Calculated properties

| Crystal | Method | Remark | Result |
|---|---|---|---|
| rhombohedral KLaTe2(01-12) on a tetragonal copper gallium sulfide (101) substrate | r2SCAN+rVV10 | - | interface separation energy 0.719 J/m²; closest atomic contact across the interface 2.53 Å; interface dipole -0.161 eV |
| rhombohedral KSmS2(0001) on a cubic indium phosphide (111)A substrate, lattice match 3 | r2SCAN+rVV10 | - | interface separation energy 0.483 J/m²; closest atomic contact across the interface 2.16 Å; interface dipole -4.72 eV |
| tetragonal silver gallium sulfide (101) on a monoclinic Ag2ZnSiS4(010) substrate | r2SCAN+rVV10 | - | interface separation energy 0.423 J/m²; closest atomic contact across the interface 2.34 Å; interface dipole -0.0715 eV |
| monoclinic zinc tungstate (010) on a rhombohedral sodium bifluoride (01-12) substrate | r2SCAN+rVV10 | - | interface separation energy 0.396 J/m²; closest atomic contact across the interface 2.23 Å; interface dipole 0.641 eV |
| tetragonal zirconium trialuminide (101) on an orthorhombic indium vanadate (001) substrate, lattice match 2 | r2SCAN+rVV10 | this method failed a lab check: work of separation | interface separation energy 2.51 J/m² |
| cubic gold(111) on a cubic potassium telluride (111) substrate | r2SCAN+rVV10 | this method failed a lab check: work of separation | interface separation energy 0.582 J/m² |
| silver(111)/Al2SiO5(101) stack | r2SCAN+rVV10 | this method failed a lab check: a work of adhesion's change between two substrates | work of interfacial separation per unit area 0.570 J/m²; adhesion work (no more than twice the surface energy of the metal) 0.570 J/m²; equilibrium wetting angle θ_eq 123 ° |
| cubic yttrium dihydride (111) on a trigonal lanthanum oxysulfide (0001) substrate, lattice match 3 | r2SCAN+rVV10 | this method failed a lab check: work of separation | interface separation energy 0.802 J/m² |
| hexagonal ZrNi3(0001) on a tetragonal molybdenum disilicide (110) substrate | r2SCAN+rVV10 | - | interface separation energy 4.14 J/m²; closest atomic contact across the interface 2.42 Å; contact potential V_c 0.530 eV |
| monoclinic Sr2Ru3O10(100) on a hexagonal magnesium(10-11) substrate, lattice match 4 | r2SCAN+rVV10 | - | interface separation energy 4.38 J/m²; closest atomic contact across the interface 1.90 Å; contact potential V_c 0.219 eV |
| hexagonal thallium(0001) on a rhombohedral LaSb5O12(10-11) substrate | r2SCAN+rVV10 | this method failed a lab check: work of separation | interface separation energy 1.17 J/m² |
| cubic ScNi2(111) on a trigonal lanthanum oxyselenide (0001) substrate | r2SCAN+rVV10 | this method failed a lab check: work of separation | interface separation energy 1.63 J/m² |
| hexagonal molybdenum disulfide (0001) on a cubic gallium arsenide (111)B substrate, lattice match 2 | r2SCAN+rVV10 | - | interface separation energy 0.389 J/m²; closest atomic contact across the interface 2.45 Å; interface dipole -0.254 eV |
| orthorhombic platinum digermanide (110) on a cubic trimolybdenum silicide (110) substrate | r2SCAN+rVV10 | - | interface separation energy 4.01 J/m²; closest atomic contact across the interface 2.46 Å; contact potential V_c 0.615 eV |
| I41/amd TiO2(101) on P21/m PbTi3O7(100) | r2SCAN+rVV10 | - | interface separation energy 0.974 J/m²; closest atomic contact across the interface 1.89 Å; interface dipole 1.25 eV |
| hexagonal beryllium(10-10) on a tetragonal calcium molybdate (112) substrate | r2SCAN+rVV10 | this method failed a lab check: work of separation | interface separation energy 1.09 J/m² |
| cubic indium arsenide (110) on an orthorhombic magnesium heptaboride (011) substrate | r2SCAN+rVV10 | - | interface separation energy 1.68 J/m²; closest atomic contact across the interface 2.16 Å; interface dipole -0.887 eV |
| tetragonal calcium hydride bromide (001) on a trigonal GST(0001) substrate | r2SCAN+rVV10 | - | interface separation energy 0.227 J/m²; closest atomic contact across the interface 3.84 Å; interface dipole -0.0337 eV |
| cubic silver(100) on an orthorhombic Y3GaO6(110) substrate | r2SCAN+rVV10 | this method failed a lab check: work of separation | interface separation energy 0.844 J/m² |
| cubic TiTc(110) on a tetragonal copper zinc germanium sulfide (110) substrate | r2SCAN+rVV10 | this method failed a lab check: work of separation | interface separation energy 2.87 J/m² |
| orthorhombic germanium selenide (100) on a cubic rubidium hydride (110) substrate | r2SCAN+rVV10 | - | interface separation energy 0.543 J/m²; closest atomic contact across the interface 1.66 Å; interface dipole 2.65 eV |
| P4/mmm FePt(001) on F-43m ZnSe(110) | r2SCAN+rVV10 | this method failed a lab check: work of separation | interface separation energy 1.95 J/m² |
| P63mc CdBr2(0001) [4H polytype] on F-43m GaAs(111)A, fit 2 | r2SCAN+rVV10 | - | interface separation energy 0.276 J/m²; closest atomic contact across the interface 3.25 Å; interface dipole -0.353 eV |
| trigonal CaZn2As2(10-11) on an orthorhombic iron diarsenide (001) substrate | r2SCAN+rVV10 | - | interface separation energy 1.12 J/m²; closest atomic contact across the interface 2.42 Å; interface dipole -1.01 eV |
| hexagonal CaIn2P2(0001) on an orthorhombic La2TiO5(001) substrate | r2SCAN+rVV10 | - | interface separation energy 1.07 J/m²; closest atomic contact across the interface 2.08 Å; interface dipole 1.22 eV |
| P42/mnm ZnF2(100) on Fm-3m RbCl(100) | r2SCAN+rVV10 | - | interface separation energy 0.399 J/m²; closest atomic contact across the interface 2.43 Å; interface dipole 2.55 eV |
| tetragonal magnesium germanium phosphide (100) on a cubic cuprous oxide (111) substrate | r2SCAN+rVV10 | - | interface separation energy 1.62 J/m²; closest atomic contact across the interface 2.01 Å; interface dipole 0.690 eV |
| cubic titanium nitride (100) on a tetragonal bismuth oxychloride (001) substrate | r2SCAN+rVV10 | this method failed a lab check: work of separation | interface separation energy 0.540 J/m² |
| monoclinic Pt5Se4(001) on a cubic palladium(110) substrate | r2SCAN+rVV10 | - | interface separation energy 2.49 J/m²; closest atomic contact across the interface 2.55 Å; contact potential V_c 0.564 eV |
| cubic gold(111) on a cubic PrMg2(111) substrate | r2SCAN+rVV10 | - | interface separation energy 2.94 J/m²; closest atomic contact across the interface 2.66 Å; contact potential V_c 1.98 eV |
| orthorhombic IrGe(011) on a hexagonal aluminum nitride (11-20) substrate | r2SCAN+rVV10 | this method failed a lab check: work of separation | interface separation energy 1.84 J/m² |
| hexagonal gallium nitride (11-20) on a cubic silicon(110) substrate, lattice match 3 | r2SCAN+rVV10 | - | interface separation energy 2.31 J/m²; closest atomic contact across the interface 1.76 Å; interface dipole -0.659 eV |